Computed values

We ran r²SCAN on an ordered alloy with C on 1 of 8 Al sites in AlN (#186) (WZ structure, P3m1 Al7CN8 cell, charge state q = 0, tension ∥ [0001], other σ_ij = 0) (remark: run without spin, though a magnetic state lies lower at the highest stress) and found that its lateral strain ε_lat parallel to [2-1-10] at 8.4% axial extension is -1.3 %.

We ran r²SCAN on Si (#227) (under uniaxial tension along [110], all other stress components relaxed) and found that its lateral strain ε_lat parallel to [001] at 15% axial extension is -6.2 %, its lateral strain ε_lat parallel to [001] at 17.5% axial extension is -7.6 %, its lateral strain ε_lat parallel to [001] at 20% axial extension is -9.4 %, its lateral strain ε_lat parallel to [001] at 22.5% axial extension is -11.4 %, its lateral strain ε_lat parallel to [001] at 25% axial extension is -13.5 % and its lateral strain ε_lat parallel to [001] at 27.5% axial extension is -15.9 %.

When GaN (#186) (WZ, [10-10] tension, other σ_ij = 0) is calculated with r²SCAN, the lateral strain ε_lat parallel to [-12-10] at 15% axial extension is -2.6 %, the lateral strain ε_lat parallel to [-12-10] at 17.5% axial extension is -2.7 %, the lateral strain ε_lat parallel to [-12-10] at 20% axial extension is -2.5 % and the lateral strain ε_lat parallel to [-12-10] at 22.5% axial extension is -1.5 %.

We ran r²SCAN on an ordered alloy with C on 1 of 8 Ga sites in AsGa (#216) (charge-neutral Ga7CAs8 cell with F-43m symmetry, under [111] uniaxial tensile stress, remaining stresses zero) (remark: the structure may change to another form before the highest stress; run without spin, though a magnetic state lies lower at the highest stress) and found that its lateral strain normal to both the tensile axis and [1-10] at 11.6% elongation is -1.6 %, its lateral strain normal to both the tensile axis and [1-10] at 11.9% elongation is -1.7 %, its lateral strain normal to both the tensile axis and [1-10] at 12.5% elongation is -1.6 %, its lateral strain normal to both the tensile axis and [1-10] at 15% elongation is -1.7 %, its lateral strain normal to both the tensile axis and [1-10] at 17.5% elongation is -1.7 % and its lateral strain normal to both the tensile axis and [1-10] at 20% elongation is -1.8 %.

When W (#229) (stretched along [111] with all other stress components relaxed to a constant 4 GPa hydrostatic pressure, stress and strain in excess of their hydrostatic values) is calculated with r²SCAN, the lateral strain normal to both the tensile axis and [1-10] at 30% elongation is -7.1 %.

We ran r²SCAN on NTa (#187) (WC prototype, tensile loading in the [0001] direction at fixed hydrostatic pressure P = 8 GPa, other stresses relaxed, stress and strain referenced to equilibrium at P) (remark: past the first instability in r2SCAN) and found that its lateral strain ε_lat parallel to [2-1-10] at 32.5% axial extension is -2.5 %, its lateral strain ε_lat parallel to [2-1-10] at 35% axial extension is -2.6 % and its lateral strain ε_lat parallel to [2-1-10] at 37.5% axial extension is -2.9 %.